DFT results

Q: What does r2SCAN+rVV10 give for the (1 1 0) surface plane of BeF4V (No. 63)?
A: The ionization energy is 4.20 eV.

Task: estimate the r2SCAN+rVV10 result for the (2 3 0) surface plane of CdGaInN4Sn (No. 7).
Answer: surface energy 1.70 J/m²